First-principles data

At the LDA level, P substituting for Te in InTe in I4/mmm (under +1% of biaxial strain in the (001) plane, 25% P) shows a density of states within about 0.4 eV of the Fermi level of 0.354 states/eV per atom. At the PBE level, In on the Si site (In_Si) in SiGe2C in P-4m2 (1 in 8) shows a density of states within about 0.4 eV of the Fermi level of 0.170 states/eV per atom. In experiments on Fe (Im-3m), the ordered moment is 2.2 μB (bcc, for Fe, 0 K, neutron diffraction). According to r2SCAN, bcc elemental iron has a density of states within about 0.4 eV of the Fermi level of 0.714 states/eV per atom, a spin polarisation near the Fermi level of -40.17 % and a largest spin moment on one atom of 2.587 μB. At the LDA level, Li on the Zn site (Li_Zn) (next to 6 Ge, 4 Ti and 2 Zn) in Ti2Zn3Ge3 in C2/m (1 in 9) shows a density of states within about 0.4 eV of the Fermi level of 0.453 states/eV per atom. According to PBE, CrZr2HfN4 in R3m has a density of states within about 0.4 eV of the Fermi level of 0.294 states/eV per atom, a spin polarisation near the Fermi level of -24.00 % and a largest spin moment on one atom of 2.121 μB. At the AM05 level, Sb on the Si site (Sb_Si) (site 1 of 3) in NbSiC2 in P3m1 (1 in 9) shows a density of states within about 0.4 eV of the Fermi level of 0.364 states/eV per atom. According to WC, Pt3Pd5 in I4/mmm has a density of states within about 0.4 eV of the Fermi level of 1.559 states/eV per atom. According to AM05, SnSi2Ge3 in P3m1 has a density of states within about 0.4 eV of the Fermi level of 0.094 states/eV per atom.